First-principles data

DFT-r2SCAN predicts that LaIr2Zn2B (space group P4/mmm) has a R at λ = 450 nm of 45 %, a R at λ = 550 nm of 42 %, a R at λ = 633 nm of 46 % and a R at λ = 650 nm of 46 %.

DFT-r2SCAN predicts that La12Ni6Sn (space group Im-3) has a R at λ = 450 nm of 52 %, a R at λ = 550 nm of 55 %, a R at λ = 633 nm of 56 % and a R at λ = 650 nm of 56 %.

DFT-r2SCAN gives LuAuGe (space group P63mc) a R at λ = 450 nm of 61 %, a R at λ = 550 nm of 55 %, a R at λ = 633 nm of 52 % and a R at λ = 650 nm of 51 %.

DFT-r2SCAN predicts that Y2Pd3AlGe4 (space group P-4m2) has a R at λ = 450 nm of 49 %, a R at λ = 550 nm of 47 %, a R at λ = 633 nm of 51 % and a R at λ = 650 nm of 51 %.

r2SCAN+rVV10 predicts that wurtzite-stannite Ag2HgSnSe4 has a R at λ = 450 nm of 32 %, a R at λ = 550 nm of 29 %, a R at λ = 633 nm of 28 % and a R at λ = 650 nm of 28 %.

DFT-r2SCAN predicts that SrRh3P3 (space group C2/m) has a R at λ = 450 nm of 47 %, a R at λ = 550 nm of 50 %, a R at λ = 633 nm of 51 % and a R at λ = 650 nm of 52 %.

DFT-r2SCAN gives CaCuAl2 (space group Cmcm) a R at λ = 450 nm of 55 %, a R at λ = 550 nm of 54 %, a R at λ = 633 nm of 52 % and a R at λ = 650 nm of 52 %.

DFT-r2SCAN predicts that Mg4Ga2Al5 (space group P2/m) has a R at λ = 450 nm of 82 %, a R at λ = 550 nm of 82 %, a R at λ = 633 nm of 83 % and a R at λ = 650 nm of 84 %.

DFT-r2SCAN gives HfZrPdAu (space group P4mm) a R at λ = 450 nm of 51 %, a R at λ = 550 nm of 49 %, a R at λ = 633 nm of 44 % and a R at λ = 650 nm of 45 %.

DFT-r2SCAN predicts that Hf6P2S (space group C2/m) has a R at λ = 450 nm of 47 %, a R at λ = 550 nm of 50 %, a R at λ = 633 nm of 52 % and a R at λ = 650 nm of 53 %.

DFT-r2SCAN predicts that Zr2Pt2Zn3 (space group C2/m) has a R at λ = 450 nm of 46 %, a R at λ = 550 nm of 50 %, a R at λ = 633 nm of 54 % and a R at λ = 650 nm of 55 %.

DFT-r2SCAN predicts that Nb13W3 (space group Amm2) has a R at λ = 450 nm of 57 %, a R at λ = 550 nm of 56 %, a R at λ = 633 nm of 58 % and a R at λ = 650 nm of 58 %.